Calculated properties

Task: estimate the DFT-LDA result for monoclinic rubidium tantalate [C2/m].
Answer: computed band gap 3.44 eV

Q: What does rSCAN give for hcp Al [P63/mmc]?
A: The density of states within about 0.4 eV of the Fermi level is 0.385 states/eV per atom.

Q: What does GGA-PBEsol give for a neutral Ge vacancy defect (site 1 of 3) in hexagonal ordered Si0.25Ge0.75 [P-6m2] (32-atom supercell, Si-rich conditions) (remark: doubtful)?
A: The defect formation energy is 2.23 eV.

Task: estimate the PBE0 result for a neutral In-on-Sc antisite in ScCu2InO4 [P-3m1] (32-atom cell).
Answer: computed widest gap near the Fermi level 2.996 eV and computed gap between filled and empty levels 2.996 eV

Q: What does DFT-LDA give for As substituting for Te (site 3 of 7) in Mo4SeTe7 [P3m1] (1 in 21) (remark: doubtful: it includes the strain energy of another functional's geometry)?
A: The substitution energy is 0.56 eV.

Task: estimate the PBE+rVV10L result for a (10-10)-oriented surface of anti-NiAs-type rhodium monoboride (11.6 Å thick layer).
Answer: computed band gap 0.00 eV

Task: estimate the r²SCAN result for a neutral B vacancy in GaBN2 [P3m1] (36-atom cell) (remark: doubtful: the moment doesn't fit the electron count, so bands are partly filled on this k-mesh).
Answer: net spin moment of the cell 2.47 μB and largest spin moment on one atom 0.424 μB

Q: What does GGA-PBE give for the (001) surface of PtBiTe [P213] (13.5 Å film)?
A: The computed band gap is 0.00 eV.
Experimentally, bulk PtBiTe (pyrite type) has a band gap of 0 eV (a metal, no gap).